Calculated properties

Compound & Symmetry & System & Theory & Remark & Heat of formation [eV/atom] & measured \\
\hline
K4HgP2 & R-3m & - & DFT (r2SCAN) & - & -0.49 & - \\
TiPtS3Te & P3m1 & - & RPA@r2SCAN & - & -0.87 & - \\
LiAlSnSe4 & I-4 & - & PET-MAD-S 1.6 (machine-learned potential) & - & -0.89 & - \\
CaY3Al8 & R3m & - & DFT (r2SCAN) & - & -0.53 & - \\
Mg4Pd3In & P4/mmm & - & SCAN+rVV10 & doubtful: it includes the strain energy of another functional's geometry & -0.64 & - \\
Sm6TaO12 & R-3 & - & SevenNet-l3i5 (machine-learned potential) & - & -3.29 & - \\
tantalum disilicide & Pnma & - & LAK & doubtful: it includes the strain energy of another functional's geometry & -0.28 & TaSi2 (P6222): formation enthalpy -119.2 kJ/mol (298 K) \\
LiAu2F6 & P321 & - & DFT (r2SCAN) & - & -1.43 & - \\
ordered Mg0.25Hg0.5Zn0.25Te & R3m & R3m order with 10% unlike pairs & PBEsol+D3 & doubtful: it includes the strain energy of another functional's geometry & -0.27 & - \\
Ca2CN2H2 & P-3m1 & - & DFT (PBEsol) & - & -0.77 & - \\
HfNb5CrN7 & I4mm & - & DFT (PBEsol) & - & -1.24 & - \\
Zr2NiAs2 & P63/mmc & - & DFT (r2SCAN) & - & -1.15 & - \\
YB2C & Pmma & - & hybrid DFT (HSE06) & doubtful: it includes the strain energy of another functional's geometry & -0.49 & - \\
NiAg5 & Cmmm & - & DFT (PBEsol) & - & 0.12 & - \\
Ce2CuO4 & I4/mmm & - & MACE-MPA-0 (machine-learned potential) & - & -2.84 & - \\
cesium manganese trichloride & Pm-3m & - & hybrid DFT (HSE06) & - & -1.84 & CsMnCl3 (CsMnCl3-I, rhombohedral, R-3m): formation enthalpy -228.8 kcal/mol (298 K, solution calorimetry) \\
AgAl3In2Se8 & P-4 & - & DFT (r2SCAN) & - & -0.81 & - \\
tin monocarbide & R3m & - & TM & doubtful: it includes the strain energy of another functional's geometry & 0.65 & - \\
MgV3O8 & C2/m & - & DFT (PBEsol) & - & -2.48 & - \\
LaEu2Al6Ge6 & P-31m & - & DFT (r2SCAN) & doubtful: it includes the strain energy of another functional's geometry & -0.53 & - \\
LaRu2Zn2C & P4/mmm & - & hybrid DFT (HSE06) & - & -0.36 & - \\
Ta4Ti3 & P6/mmm & - & RPA@r2SCAN & - & 0.18 & - \\
ordered HgSe0.75S0.25 & P-1 & - & DFT (LDA) & doubtful: it includes the strain energy of another functional's geometry & -0.15 & - \\
YAuSTe & R-3m & - & r2SCAN+rVV10 & - & -1.28 & - \\
Zr2NbGe2 & P4/mbm & - & MS1 & doubtful: it includes the strain energy of another functional's geometry & -0.84 & - \\
Sc3AgZn2 & P-3m1 & - & DFT (PBEsol) & - & -0.35 & - \\
Sc3AlO6 & R3 & - & SCAN & doubtful: it includes the strain energy of another functional's geometry & -3.74 & - \\
NbRh2Fe & P4/mmm & - & DFT (r2SCAN) & - & -0.28 & - \\
Ba4Au2O & P21/m & - & DFT (r2SCAN) & - & -1.25 & - \\
MgRh6Pt & C2/m & - & DFT (PBEsol) & - & -0.11 & - \\
LaMnRuP2 & C2 & - & DFT (PBEsol) & - & -1.04 & - \\
ordered MoS1.5Te0.25Se0.25 & Pm & - & rev-vdW-DF2 & - & -0.87 & - \\